{"compound": "a vacancy of Mo beside an adatom of H in free-standing monolayer 2H-MoS2", "method": "hybrid DFT (HSE06)", "remark": "such sites, shapes and spins missed their lab check", "total magnetic moment (spin only) in charge state -2 [Bohr magnetons]": 1, "nearest-neighbor distance of the H atom (to S) in the -2 charge state [Å]": 1.35, "z(H) − z(outer atomic plane), charge state q = -2 [Å]": 1.06, "Bader charge of the H atom in charge state -2 [e]": -0.02}
{"compound": "vacant O site near the boundary between non-crystalline HfO₂ and non-crystalline InGaZnO₄", "system": "mixed Ga/In/Zn coordination (1/1/1), 2.7 Å inside a-InGaZnO₄ from interface 1", "method": "hybrid DFT (HSE06)", "remark": "one site in one model", "integrated spin density in charge state +1 [Bohr magnetons]": 1, "min. Zn-In distance across vacancy (charge state +1) [Å]": 3.03, "maximum Hirshfeld spin moment on a single atom (In), charge state +1 [Bohr magnetons]": 0.40}
{"compound": "C_Se point defect in 1L Janus MoSSe (2H), free-standing", "method": "hybrid DFT (HSE06)", "remark": "such sites, shapes and spins missed their lab check", "total magnetic moment (spin only) in charge state +1 [Bohr magnetons]": 1, "nearest-neighbor distance of the C atom (to Mo) in the +1 charge state [Å]": 1.99, "Bader charge of the C atom in charge state +1 [e]": -0.89, "total magnetic moment (spin only) in charge state 0 [Bohr magnetons]": 0.0, "nearest-neighbor distance of the C atom (to Mo) in the 0 charge state [Å]": 2.01, "Bader charge of the C atom in charge state 0 [e]": -0.88}
{"compound": "substrate-free 1L 2H-MoSe₂ containing an intralayer B interstitial", "method": "hybrid DFT (HSE06)", "remark": "such sites, shapes and spins missed their lab check", "total magnetic moment (spin only) in charge state -1 [Bohr magnetons]": 0.0, "nearest-neighbor distance of the B atom (to Mo) in the -1 charge state [Å]": 2.14, "Bader charge of the B atom in charge state -1 [e]": 0.07}
{"compound": "vacant O site near the boundary between non-crystalline ZrO₂ and non-crystalline SiO₂", "system": "distance to interface 1 = 3.1 Å, in a-SiO₂, Si coordination number 2", "method": "hybrid DFT (HSE06)", "remark": "one site in one model", "integrated spin density in charge state +1 [Bohr magnetons]": 1, "shortest Si-Si distance across the vacancy in charge state +1 [Å]": 4.41, "maximum Hirshfeld spin moment on a single atom (Si), charge state +1 [Bohr magnetons]": 0.67}
{"compound": "Ti_W–H_ad complex in free-standing monolayer 2H-WSe₂", "method": "hybrid DFT (HSE06)", "remark": "the same atoms are lower as another defect; the spin is unsure; such sites, shapes and spins missed their lab check", "total magnetic moment (spin only) in charge state +1 [Bohr magnetons]": 2}
{"compound": "one Si atom on free-standing monolayer h-BN with a single N vacancy", "system": "the relaxed defect's two sides differ, and one is called the upper, where it lands from below", "method": "RPBE-D3(0) on r2SCAN+rVV10 geometries", "total spin moment Ms [Bohr magnetons]": 1}
{"compound": "V_O near the a-HfO₂/1L-MoS₂ interface", "system": "distance to interface 1 = 3.1 Å, in a-HfO₂, Hf coordination number 3", "method": "HSE06+D3(BJ)", "remark": "one site in one model", "integrated spin density in charge state +2 [Bohr magnetons]": 0.00, "shortest Hf-Hf distance across the vacancy in charge state +2 [Å]": 3.40}
{"compound": "V_O near an interface of Hf₀.₅Zr₀.₅O₂/SiO₂/Si(001)", "system": "2.6 Å into the amorphous SiO2 from interface 3, the second interface of SiO2 with Hf0.5Zr0.5O2, at a site bonded to 1 Hf + 1 Si", "method": "hybrid DFT (HSE06)", "remark": "one site in one model", "integrated spin density in charge state 0 [Bohr magnetons]": 0.00, "min. Si-Hf distance across vacancy (charge state 0) [Å]": 3.09}
{"compound": "a C vacancy near the interface of SiO2 on 4H-SiC(1-100)", "system": "5.6 Å into the 4H-SiC from interface 1, at a site bonded to 4 Si", "method": "hybrid DFT (HSE06)", "remark": "one site in one model", "integrated spin density in charge state 0 [Bohr magnetons]": 0.00, "shortest Si-Si distance across the vacancy in charge state 0 [Å]": 2.62}
{"compound": "Ag-for-Sn substitution in a freestanding 1T-phase SnS₂ monolayer", "method": "hybrid DFT (HSE06)", "remark": "such sites, shapes and spins missed their lab check", "total magnetic moment (spin only) in charge state 0 [Bohr magnetons]": 1, "nearest-neighbor distance of the Ag atom (to S) in the 0 charge state [Å]": 2.43, "Bader charge of the Ag atom in charge state 0 [e]": 0.61, "total magnetic moment (spin only) in charge state -1 [Bohr magnetons]": 0.0, "nearest-neighbor distance of the Ag atom (to S) in the -1 charge state [Å]": 2.41, "Bader charge of the Ag atom in charge state -1 [e]": 0.61}
{"compound": "Ge dangling bond (backed by three O) with P in place of the Ge near the interface of nitrided GeO2 on Ge(001)", "system": "at a depth of 5.1 Å in amorphous GeO₂ from interface 1", "method": "hybrid DFT (HSE06)", "remark": "one site in one model", "integrated spin density in charge state +1 [Bohr magnetons]": 1, "shortest bond length of the P atom, to O, charge state +1 [Å]": 1.52, "Q(P) from IAO analysis, charge state +1 [e]": 1.77, "maximum Hirshfeld spin moment on a single atom (P), charge state +1 [Bohr magnetons]": 0.59}